First-principles data

gaseous GaMe(NH3), name: ammine(methyl)gallium | G0W0@ωB97X-D3(BJ)//ωB97X-D3(BJ) (remark: not checked against measurements) | E$_B$ of occupied level 8 (numbered from the HOMO, degenerate levels grouped): 28.6 eV
gaseous AlCl2(Me-amd), name: dichloro(N,N'-dimethylacetamidinato)aluminium | G0W0@ωB97X-D3(BJ)//ωB97X-D3(BJ) (remark: not checked against measurements) | E$_B$ of occupied level 8 (numbered from the HOMO, degenerate levels grouped): 12.6 eV | E$_B$ of occupied level 9 (numbered from the HOMO, degenerate levels grouped): 13.0 eV | E$_B$ of occupied level 10 (numbered from the HOMO, degenerate levels grouped): 14.1 eV | E$_B$ of occupied level 11 (numbered from the HOMO, degenerate levels grouped): 14.5 eV | E$_B$ of occupied level 12 (numbered from the HOMO, degenerate levels grouped): 14.9 eV | E$_B$ of occupied level 13 (numbered from the HOMO, degenerate levels grouped): 15.2 eV
gaseous SiMe(SH), name: methyl(sulfanyl)silicon | G0W0@ωB97X-D3(BJ)//ωB97X-D3(BJ) (remark: not checked against measurements) | E$_B$ of occupied level 8 (numbered from the HOMO, degenerate levels grouped): 22.4 eV | E$_B$ of occupied level 9 (numbered from the HOMO, degenerate levels grouped): 23.0 eV
gaseous ZnH(NMe2), name: (dimethylamido)hydridozinc | G0W0@ωB97X-D3(BJ)//ωB97X-D3(BJ) (remark: not checked against measurements) | E$_B$ of occupied level 8 (numbered from the HOMO, degenerate levels grouped): 15.5 eV | E$_B$ of occupied level 9 (numbered from the HOMO, degenerate levels grouped): 17.1 eV | E$_B$ of occupied level 10 (numbered from the HOMO, degenerate levels grouped): 17.2 eV | E$_B$ of occupied level 11 (numbered from the HOMO, degenerate levels grouped): 20.1 eV | E$_B$ of occupied level 12 (numbered from the HOMO, degenerate levels grouped): 22.7 eV | E$_B$ of occupied level 13 (numbered from the HOMO, degenerate levels grouped): 27.1 eV
gaseous AlMe2(GeH3), name: (germyl)dimethylaluminium | G0W0@ωB97X-D3(BJ)//ωB97X-D3(BJ) (remark: not checked against measurements) | E$_B$ of occupied level 8 (numbered from the HOMO, degenerate levels grouped): 22.0 eV
gaseous TeH(NEt2), name: (diethylamido)hydridotellurium | G0W0@ωB97X-D3(BJ)//ωB97X-D3(BJ) (remark: not checked against measurements) | E$_B$ of occupied level 8 (numbered from the HOMO, degenerate levels grouped): 14.5 eV | E$_B$ of occupied level 9 (numbered from the HOMO, degenerate levels grouped): 15.5 eV | E$_B$ of occupied level 10 (numbered from the HOMO, degenerate levels grouped): 15.9 eV | E$_B$ of occupied level 11 (numbered from the HOMO, degenerate levels grouped): 18.3 eV | E$_B$ of occupied level 12 (numbered from the HOMO, degenerate levels grouped): 20.5 eV | E$_B$ of occupied level 13 (numbered from the HOMO, degenerate levels grouped): 20.6 eV
gaseous InBr3(NHMe2), name: tribromo(dimethylamine)indium | G0W0@ωB97X-D3(BJ)//ωB97X-D3(BJ) (remark: not checked against measurements) | E$_B$ of occupied level 8 (numbered from the HOMO, degenerate levels grouped): 14.8 eV | E$_B$ of occupied level 9 (numbered from the HOMO, degenerate levels grouped): 15.4 eV | E$_B$ of occupied level 10 (numbered from the HOMO, degenerate levels grouped): 16.7 eV | E$_B$ of occupied level 11 (numbered from the HOMO, degenerate levels grouped): 17.4 eV | E$_B$ of occupied level 12 (numbered from the HOMO, degenerate levels grouped): 18.5 eV | E$_B$ of occupied level 13 (numbered from the HOMO, degenerate levels grouped): 22.6 eV
gaseous SbCl3(thf), name: trichloro(tetrahydrofuran)antimony | G0W0@ωB97X-D3(BJ)//ωB97X-D3(BJ) (remark: not checked against measurements) | E$_B$ of occupied level 8 (numbered from the HOMO, degenerate levels grouped): 12.7 eV | E$_B$ of occupied level 9 (numbered from the HOMO, degenerate levels grouped): 13.0 eV | E$_B$ of occupied level 10 (numbered from the HOMO, degenerate levels grouped): 13.2 eV | E$_B$ of occupied level 11 (numbered from the HOMO, degenerate levels grouped): 13.5 eV | E$_B$ of occupied level 12 (numbered from the HOMO, degenerate levels grouped): 13.7 eV | E$_B$ of occupied level 13 (numbered from the HOMO, degenerate levels grouped): 14.7 eV